First-principles data

Q: What does SCAN give for C1 Hf3 Mg1 (space group No. 221)?
A: The reflectance at 589 nm is 45.54 %, the refractive index at 589 nm is 3.326, the extinction coefficient at 589 nm is 2.391, the refractive index at 193 nm is 2.137 and the extinction coefficient at 193 nm is 1.589.

Task: estimate the WC result for Cd1 Co1 Rh1 Ti1 (space group No. 216) (remark: doubtful: it includes the strain energy of another functional's geometry).
Answer: formation energy -0.31 eV per atom

Q: What does r2SCAN+D3(BJ) give for Ga5 In1 Se3 Te3 (space group No. 8) (at a pressure of 1 GPa)?
A: The calculated band gap is 1.24 eV.

Q: What does HSE06+D3 give for Kr (krypton) (space group No. 194) (at a pressure of 2 GPa)?
A: The electron effective mass is 0.41 electron masses.
In the lab, Kr (solid, Fm-3m) at ambient pressure shows an electron mass of 0.5 m_e (from Wannier series of methyl iodide impurity, impurity absorption spectra).

Task: estimate the PET-OMAD-S (machine-learned potential) result for As1 Ga3 Te3 (space group No. 160).
Answer: volume 26.5 Å³ per atom

Task: estimate the r2SCAN+rVV10 result for Nb1 Se4 Te2 W2 (space group No. 156).
Answer: density of states within about 0.2 eV of the Fermi level 0.501 states/eV per atom

Task: estimate the PBEsol+DMFT result for Co4 Cu3 Fe1 (space group No. 47).
Answer: largest lasting moment of a d shell in the paramagnet 2.191 μB and largest instantaneous moment of a d shell 2.550 μB

Q: What does DFT (PBEsol) give for Cd1 Pt5 (space group No. 65)?
A: The volume is 15.5 Å³ per atom.

Q: What does DFT (PBEsol) give for Li7 O6 Ta1 (space group No. 146)?
A: The hole mass (harmonic mean over directions) is 1.168 m_e.

Q: What does MS1 give for Au2 Cu1 In1 (space group No. 139)?
A: The formation energy is -0.13 eV per atom.

Q: What does SevenNet-l3i5 (machine-learned potential) give for Ba1 Hf2 O6 Pb1 (space group No. 225)?
A: The lowest optical phonon at the zone centre (negative if imaginary) is -105.5 cm⁻¹.

Task: estimate the WC result for As8 Ga5 In3 (space group No. 160) (R3m chemical order, 12% hetero-pairs) (remark: doubtful: it includes the strain energy of another functional's geometry).
Answer: formation energy -0.25 eV per atom

Task: estimate the DFT-LDA result for Co5Al4 (space group I4/mmm).
Answer: density of states within about 0.2 eV of the Fermi level 1.149 states/eV per atom, spin polarisation near the Fermi level -35.96 % and largest spin moment on one atom 0.481 μB

Task: estimate the EAM (force field) result for Co9 Fe1 Ti2 (space group No. 123).
Answer: shear modulus (Hill average) 53.13 GPa, Young's modulus (Hill average) 143.4 GPa, elastic constant C11 200.3 GPa, elastic constant C12 130.9 GPa, elastic constant C13 147.8 GPa and elastic constant C33 180.6 GPa

Q: What does r2SCAN meta-GGA give for Cr4 Hf1 Zr1 (space group No. 164)?
A: The density of states within about 0.4 eV of the Fermi level is 0.805 states/eV per atom.

Task: estimate the DFT (PBEsol) result for Ag2 Bi2 Li1 Rb3 (space group No. 6).
Answer: calculated smallest direct gap 0.813 eV

Q: What does r2SCAN meta-GGA give for Al1 N2 Nb3 (space group No. 194) (-2% isotropic strain within the (0001) plane)?
A: The strain normal to the (0001) plane is 3.562 %.

Task: estimate the r2SCAN meta-GGA result for RuB (space group P-6m2) (+1.6% uniaxial strain along [11-20]).
Answer: volume 10.2 Å³ per atom

Task: estimate the DFT (PBEsol) result for Hf2 Ir1 Mn3 (space group No. 166) (all spins aligned parallel).
Answer: density of states within about 0.2 eV of the Fermi level 1.196 states/eV per atom, spin polarisation near the Fermi level -1.45 % and largest spin moment on one atom 0.686 μB

Q: What does DFT-LDA give for Y6Ag4AlGa (space group C2/m) (+2.4% biaxial strain in the (010) plane)?
A: The calculated band gap is 0.00 eV.

Task: estimate the HSE06 hybrid DFT result for Cd2 Pd3 Sc1 (space group No. 123) (lattice fixed to that of Mg<sub>2</sub>ScPd<sub>3</sub>).
Answer: density of states within about 0.2 eV of the Fermi level 0.336 states/eV per atom

Q: What does PET-OMat-S (machine-learned potential) give for Fe2 Pt2 V1 (space group No. 12)?
A: The volume is 13.6 Å³ per atom.

Task: estimate the DFT (PBEsol) result for Al5 Co2 Ni2 Rh1 (space group No. 38) (+0.5% isotropic strain within the (010) plane).
Answer: density of states within about 0.2 eV of the Fermi level 0.535 states/eV per atom, energy relative to the unstrained cell 0.735 meV/atom and mean in-plane stress, positive in tension 1.887 GPa

Task: estimate the BLYP result for Au1 Hf1 Ni4 (space group No. 216).
Answer: density of states within about 0.2 eV of the Fermi level 0.611 states/eV per atom